Simulation summary

- BiSb3Se2Te4 [Cm], neutral Sb vacancy (site 1 of 3), 30-atom cell: PBE+D3 (remark: doubtful) net spin magnetisation per cell 0.000 μB, highest spin magnetic moment among all atomic sites 0.000 μB
- chalcopyrite CuBS2, point defect Cl_S, substitution level 1/16: DFT-PBE (remark: doubtful) net spin magnetisation per cell 0.333 μB, highest spin magnetic moment among all atomic sites 0.044 μB
- GaNaK2P2 [C2/c, no. 15], point defect K_i⁰, 24-atom host supercell: DFT-PBEsol (remark: doubtful: the moment doesn't fit the electron count, so bands are partly filled on this k-mesh) net spin magnetisation per cell 0.527 μB, highest spin magnetic moment among all atomic sites 0.033 μB
- FeSi-type cobalt monosilicide, point defect V_Si⁰, 32-atom host supercell: DFT-PBEsol (remark: doubtful: the moment doesn't fit the electron count, so bands are partly filled on this k-mesh) net spin magnetisation per cell 3.432 μB, highest spin magnetic moment among all atomic sites 0.341 μB
- AlF3 [Pm-3m], neutral H interstitial, 32-atom cell: PBEsol+D3(BJ) net spin magnetisation per cell 1 μB, highest spin magnetic moment among all atomic sites 0.794 μB
- MoWSe4 [P-6m2], Bi substituting for Se (next to 3 Mo), 1 in 16: DFT-HSE06 (remark: doubtful) net spin magnetisation per cell 0.000 μB, highest spin magnetic moment among all atomic sites 0.000 μB
- aluminium trichloride, point defect V_Cl⁰ in a sheet, 32-atom host supercell: DFT (LDA) net spin magnetisation per cell 1 μB, highest spin magnetic moment among all atomic sites 0.317 μB
- cubic perovskite rubidium trifluorocadmate, point defect V_F⁰, 40-atom host supercell: DFT-HSE06 (remark: doubtful) net spin magnetisation per cell 1 μB
- w-boron nitride [P63mc, no. 186], point defect S_N, substitution level 1/18: PBE0 (remark: doubtful) net spin magnetisation per cell 0.500 μB, highest spin magnetic moment among all atomic sites 0.027 μB
- Mg3Zn3S5Se [P3m1], Sb substituting for Zn (site 1 of 3), 1 in 12: PBE+rVV10L (remark: doubtful: the moment doesn't fit the electron count, so bands are partly filled on this k-mesh) net spin magnetisation per cell 0.787 μB, highest spin magnetic moment among all atomic sites 0.220 μB
- α-quartz germanium(IV) oxide [P3121, no. 152], point defect N_O, 5.56% N-doped: optB88-vdW net spin magnetisation per cell 1 μB, highest spin magnetic moment among all atomic sites 0.776 μB
- Ga2S2Te [I41md, no. 109], point defect Sn_Ga, substitution level 1/12: vdW-DF-C09 net spin magnetisation per cell 0.990 μB, highest spin magnetic moment among all atomic sites 0.355 μB
- tin monocarbide [P63mc, no. 186], point defect V_Sn⁰ (site 1 of 3), 36-atom host supercell: DFT-r2SCAN net spin magnetisation per cell 4 μB, highest spin magnetic moment among all atomic sites 0.635 μB
- Zn4TeSe3 [P-43m], neutral Zn vacancy, 32-atom cell: PBE+D4 (remark: doubtful: the moment doesn't fit the electron count, so bands are partly filled on this k-mesh) net spin magnetisation per cell 0.884 μB, highest spin magnetic moment among all atomic sites 0.329 μB
- GaIn3Te2Se2 [P3m1, no. 156], point defect In_Te⁰ (next to 3 Ga), 32-atom host supercell: PBEsol+D3(BJ) (remark: doubtful: the moment doesn't fit the electron count, so bands are partly filled on this k-mesh) net spin magnetisation per cell 0.646 μB, highest spin magnetic moment among all atomic sites 0.055 μB
- tellurantimony (diantimony tritelluride), point defect V_Sb⁰, 35-atom host supercell: r²SCAN+D3(BJ) (remark: doubtful) net spin magnetisation per cell 0.014 μB, highest spin magnetic moment among all atomic sites 0.001 μB